AlN in F-43m, #216, fully relaxed (111)[1-10] shear deformation; r2SCAN; shortest interatomic distance d(Al–N) at the highest stress for pairs that were neighbours before straining: 1.88 angstrom; maximum Al–N bond length at peak stress (bonds as defined in the unstrained crystal): 1.92 angstrom
amorphous InZnO_x (In/Zn = 1/1), O atom (bonded to 2 In and 1 Zn; 3.46 Å from the defect) at an O vacancy (charge +2; the missing O was bonded to 1 In and 3 Zn; nearest metals In at 1.9 Å, Zn at 2.2 Å, Zn at 2.6 Å, Zn at 3.0 Å and Zn at 3.3 Å); LAK on r²SCAN geometries (remark: such values missed their lab check; a learned potential made the glass; includes a lasting rearrangement of the glass); ¹⁷O QCC (C_Q): 4.51 MHz
single-layer AgLaP2Se6 with the CuInP2S6 structure, uniform P reversal, clamped lattice; HSE06 on r²SCAN+rVV10 geometries (remark: not checked against measurements; not at this method's own saddle); polarization switching barrier: 137.93 meV per 10-atom cell
gas-phase reaction [Lu(OMe)3]2 → 2 Lu(OMe)3; a collision-limit estimate on ωB97M-V//PBE0-D3(BJ) (remark: not checked against measurements); log₁₀ of the upper-bound high-pressure-limit rate coefficient in s⁻¹ at 200 °C: -11.6; log₁₀ of the upper-bound high-pressure-limit rate coefficient in s⁻¹ at 300 °C: -6.1; log₁₀ of the upper-bound high-pressure-limit rate coefficient in s⁻¹ at 400 °C: -2.3